1. gas-phase dissociative electron attachment e⁻ + TaCl3(OMe) → TaCl2(OMe) + Cl⁻: B2GP-PLYP-D3(BJ)//ωB97X-D3(BJ) (remark: not checked against measurements) thermochemical threshold energy at 0 K 0.81 eV
2. electron-induced dipolar dissociation of gaseous TaCl₃ into Cl⁻ and TaCl₂⁺: B2GP-PLYP-D3(BJ)//ωB97X-D3(BJ) (remark: not checked against measurements; a ground state's spin is unsure) thermochemical threshold energy at 0 K 9.07 eV
3. the gas-phase dissociative electron attachment e⁻ + GeH2(NCMe) → GeH(NCMe) + H⁻, NCMe: acetonitrile: r²SCAN-D4//ωB97X-D3(BJ) (remark: not checked against measurements) thermochemical threshold energy at 0 K 2.11 eV
4. the gas-phase dissociative electron attachment e⁻ + SiEt(OMe)3 → SiEt(OMe)2⁻ + OCH3: ωB97M-V//ωB97X-D3(BJ) (remark: not checked against measurements) thermochemical threshold energy at 0 K 3.99 eV
5. gas-phase ion-pair formation e⁻ + VO(OiPr)2 → VO(OiPr)⁻ + OiPr⁺ (rearranged) + e⁻: r²SCAN-D4//ωB97X-D3(BJ) (remark: not checked against measurements) thermochemical threshold energy at 0 K 8.89 eV
6. gas-phase dissociative ionization e⁻ + GeHMe2 → GeMe2⁺ + H + 2 e⁻: B2GP-PLYP-D3(BJ)//ωB97X-D3(BJ) (remark: not checked against measurements) thermochemical threshold energy at 0 K 10.06 eV
7. dissociative electron capture by gaseous NbO₂Cl to give NbOCl + O⁻: CCSD(T)//ωB97X-D3(BJ) (remark: not checked against measurements; some of this molecule's thresholds have a large triples correction) thermochemical threshold energy at 0 K 5.49 eV
8. appearance of F⁺ from gaseous RuO₂F₂ under electron impact (co-products: RuO₂F + 2 e⁻): PBE0-D3(BJ)//ωB97X-D3(BJ) (remark: not checked against measurements) thermochemical threshold energy at 0 K 20.49 eV
9. gas-phase dissociative ionization e⁻ + nBuNH2 → CH3CH2CH2CH2NH + H⁺ + 2 e⁻, parent molecule: butylamine: ωB97M-V//ωB97X-D3(BJ) thermochemical threshold energy at 0 K 17.63 eV
10. gas-phase dissociative electron attachment e⁻ + InMe2(PH3) → InMe2⁻ + PH3: B2GP-PLYP-D3(BJ)//ωB97X-D3(BJ) (remark: not checked against measurements) thermochemical threshold energy at 0 K -0.97 eV
11. dissociative attachment process e + ClNO → Cl + NO⁻ in the gas phase: B2GP-PLYP-D3(BJ)//ωB97X-D3(BJ) (remark: not checked against measurements) thermochemical threshold energy at 0 K 1.41 eV
12. gas-phase dissociative ionization e⁻ + nBuOH → CH2CH2OH + C2H5⁺ + 2 e⁻, parent molecule: 1-butanol: B2GP-PLYP-D3(BJ)//ωB97X-D3(BJ) (remark: this method's mean absolute error is over its lab check's limit) thermochemical threshold energy at 0 K 11.72 eV
13. gas-phase dissociative electron attachment e⁻ + SiH3(SMe) → SiH2(SMe)⁻ + H: r²SCAN-D4//ωB97X-D3(BJ) (remark: not checked against measurements) thermochemical threshold energy at 0 K 2.07 eV
14. the gas-phase ion-pair formation e⁻ + ZrCp2Me → ZrCp2⁺ + CH3⁻ + e⁻: PBE0-D3(BJ)//ωB97X-D3(BJ) (remark: not checked against measurements) thermochemical threshold energy at 0 K 8.10 eV
15. dissociative attachment process e + SiH(CF₃) → H + Si(CF₃)⁻ in the gas phase: PBE0-D3(BJ)//ωB97X-D3(BJ) (remark: not checked against measurements) thermochemical threshold energy at 0 K 1.15 eV
16. reaction TiF₂(NH₂)(g) + e⁻ → TiF(NH₂)⁺(g) + F(g) + 2e⁻: B2GP-PLYP-D3(BJ)//ωB97X-D3(BJ) (remark: not checked against measurements) thermochemical threshold energy at 0 K 13.50 eV
17. gas-phase dissociative ionization e⁻ + GeEt2Cl2 → GeEtCl2⁺ + C2H5 + 2 e⁻: ωB97M-V//ωB97X-D3(BJ) (remark: not checked against measurements) thermochemical threshold energy at 0 K 10.73 eV
18. the gas-phase ion-pair formation e⁻ + tBuBr → CH3CBr(CH2)CH3⁺ (rearranged) + H⁻ + e⁻, parent molecule: tert-butyl bromide: CCSD(T)//ωB97X-D3(BJ) (remark: not checked against measurements) thermochemical threshold energy at 0 K 10.47 eV
19. appearance of S⁺ from gaseous GeS₂ under electron impact (co-products: GeS + 2 e⁻): ωB97M-V//ωB97X-D3(BJ) (remark: not checked against measurements) thermochemical threshold energy at 0 K 13.02 eV
20. reaction ReOF₅(g) + e⁻ → ReF₅⁺(g) + O(g) + 2e⁻: r²SCAN-D4//ωB97X-D3(BJ) (remark: not checked against measurements) thermochemical threshold energy at 0 K 15.46 eV
21. dissociative attachment process e + GeH₃(CF₃) → H + GeH₂(CF₃)⁻ in the gas phase: PBE0-D3(BJ)//ωB97X-D3(BJ) (remark: not checked against measurements) thermochemical threshold energy at 0 K 1.15 eV
22. reaction BH(NH₃)(g) + e⁻ → B(NH₃)⁻(g, weakly bound fragment complex) + H(g): CCSD(T)//ωB97X-D3(BJ) (remark: not checked against measurements; a ground state's spin is unsure; spin-contaminated) thermochemical threshold energy at 0 K -0.12 eV
23. the gas-phase ion-pair formation e⁻ + C2F5Br → CF2Br⁺ + CF3⁻ + e⁻, parent molecule: bromopentafluoroethane: CCSD(T)//ωB97X-D3(BJ) (remark: not checked against measurements) thermochemical threshold energy at 0 K 10.58 eV
24. the gas-phase dissociative electron attachment e⁻ + TiCpMe2 → TiCpMe⁻ + CH3: B2GP-PLYP-D3(BJ)//ωB97X-D3(BJ) (remark: not checked against measurements; a ground state's spin is unsure) thermochemical threshold energy at 0 K 2.26 eV